Within DD-PBE0 on r²SCAN geometries, interstitial Mg in a-SiCN:H with 39 at.% H (Fermi energy at midgap) (remark: not checked against measurements; the glass is a bond-switching model; no lower charge was tried) is found to have a charge state with the lowest formation energy of 0.00 e.

Within DD-PBE0 on r²SCAN geometries, an additional lanthanum atom in the amorphous Al2O3 matrix (Fermi energy at midgap) (remark: not checked against measurements; a learned potential made the glass) is found to have a charge state with the lowest formation energy of 3 e.

Within DFT (r2SCAN), a single Na interstitial in amorphous SiO2 containing one OH group for every six Si atoms (Fermi energy at midgap) (remark: not checked against measurements; the glass is a bond-switching model) is found to have a charge state with the lowest formation energy of 1 e.

Within PBEsol on r²SCAN geometries, an additional lithium atom in the amorphous InGaZnO4 matrix (Fermi energy at midgap) (remark: not checked against measurements; a learned potential made the glass) is found to have a charge state with the lowest formation energy of 1 e.

Within HSE06 on r²SCAN geometries, Ge-site Zn impurity at the 30-degree Shockley partial dislocation in Ge (germanium) in No. 227 (Burgers vector 1/6⟨112⟩, line along ⟨110⟩, glide plane (111), core structure: glide set, with its core atoms paired along the line, one defect per 16.1 Å of line) (remark: not checked against measurements; an electronic state is unsure) is found to have a stable q (core site, EF − EV = Eg/2) of -2 e, a most stable charge state in the bulk with the Fermi level at mid-gap of -2 e, a charge transition level ε(0/-1) at the dislocation core, relative to the bulk VBM of 0.22 eV and a charge transition level ε(-1/-2) at the dislocation core, relative to the bulk VBM of 0.28 eV.

Within HSE06 on r²SCAN geometries, S on As's site at the Ga core of the perfect 60° dislocation in GaAs (gallium arsenide) in No. 216 (Burgers vector 1/2⟨110⟩, line along ⟨110⟩, glide plane (111), core structure: glide set, with a 5/7 ring and a single period, one defect per 16.0 Å of line) (remark: not checked against measurements) is found to have a stable q (core site, EF − EV = Eg/2) of 1 e and a most stable charge state in the bulk with the Fermi level at mid-gap of 1 e.

Within HSE06 on r²SCAN geometries, a Si vacancy at an extrinsic Frank partial in Si (silicon) in No. 227 (Burgers vector 1/3⟨111⟩, line along ⟨110⟩, fault plane (111), core structure: 5/7 ring, with every atom fourfold, one defect per 15.4 Å of line) (remark: not checked against measurements) is found to have a stable q (core site, EF − EV = Eg/2) of 0.00 e, a most stable charge state in the bulk with the Fermi level at mid-gap of 0.00 e, a charge transition level ε(+1/0) at the dislocation core, relative to the bulk VBM of 0.36 eV, a charge transition level ε(+2/+1) in the bulk, relative to the VBM of 0.08 eV, a charge transition level ε(+1/0) in the bulk, relative to the VBM of 0.12 eV and a charge transition level ε(0/-1) in the bulk, relative to the VBM of 0.79 eV.

an additional lithium atom in the amorphous In2O3 matrix (Fermi energy at midgap) was studied in DFT (r2SCAN) (remark: not checked against measurements; a learned potential made the glass), where its charge state with the lowest formation energy equals 1 e.

Within HSE06 on r²SCAN geometries, Li_i in a-SiN:H ([H] = 20 at.%) (Fermi energy at midgap) (remark: not checked against measurements; the glass is a bond-switching model) is found to have a charge state with the lowest formation energy of 1 e.

Within DD-PBE0 on r²SCAN geometries, an extra Al atom in amorphous Y2O3 (Fermi level at mid-gap) (remark: not checked against measurements; a learned potential made the glass) is found to have a charge state with the lowest formation energy of 3 e.

an extra Al atom in amorphous Y2Si2O7 (Fermi level at mid-gap) was studied in HSE06 on r²SCAN geometries (remark: not checked against measurements; a learned potential made the glass), where its charge state with the lowest formation energy equals 3 e.

one Sr interstitial in carbon-doped oxide (SiCOH) with one in four bridges being CH2 (Fermi energy at midgap) was studied in PBEsol on r²SCAN geometries (remark: not checked against measurements; the glass is a bond-switching model), where its charge state with the lowest formation energy equals 2 e.

Within DFT (r2SCAN), an additional molybdenum atom in the amorphous TiO2 matrix (Fermi energy at midgap) (remark: not checked against measurements; a learned potential made the glass) is found to have a charge state with the lowest formation energy of 6 e.

an additional cesium atom in the amorphous Si3N4 matrix (Fermi energy at midgap) was studied in PBEsol on r²SCAN geometries (remark: not checked against measurements; a learned potential made the glass; the guest binds to a flaw of the glass in some cells; this method may prefer other sites), where its charge state with the lowest formation energy equals 1 e.

an additional germanium atom in the amorphous Si3N4 matrix (Fermi energy at midgap) was studied in DD-PBE0 on r²SCAN geometries (remark: not checked against measurements; a learned potential made the glass; no lower charge was tried; the guest binds to a flaw of the glass in some cells), where its charge state with the lowest formation energy equals 0.00 e.

Cu_i in Si-rich a-SiN:H with 13 at.% H (Fermi energy at midgap) was studied in HSE06 on r²SCAN geometries (remark: not checked against measurements; the glass is a bond-switching model), where its charge state with the lowest formation energy equals 1 e.